Simulation summary

Within SevenNet-0 (machine-learned potential), Hf2Zr3N5 (I4/mmm) is found to have a formation energy per atom of -1.74 eV per atom.

barium titanium vanadium oxide (Ba$_{2}$TiVO$_{6}$) (P4/mmm, tetragonal) was studied in DFT-r2SCAN, where its formation energy per atom equals -3.22 eV per atom.

Within DFT-PBEsol, intermetallic RuNi$_{2}$Cd (Fm$\bar{3}$m, cubic) is found to have a formation energy per atom of 0.32 eV per atom.

Se1 Te1 Zn2 (P$\bar{6}$m2, hexagonal) was studied in DFT-PBE, where its formation energy per atom equals -0.24 eV per atom.

Within DFT-PBEsol, potassium tungsten oxide (K$_{3}$W$_{4}$O$_{12}$) (Im$\bar{3}$m, cubic) is found to have a formation energy per atom of -2.25 eV per atom.

Within DFT-PBEsol, Ge1 O8 Si3 (P3m1, trigonal) is found to have a formation energy per atom of -2.54 eV per atom.

Within DFT-r2SCAN, intermetallic In$_{2}$CuSn$_{3}$ (P6$_{3}$/mmc, hexagonal) is found to have a formation energy per atom of 0.08 eV per atom.

tin germanide (Sn$_{3}$Ge$_{7}$) (R3m, rhombohedral) was studied in DFT-PBE, where its formation energy per atom equals 0.07 eV per atom.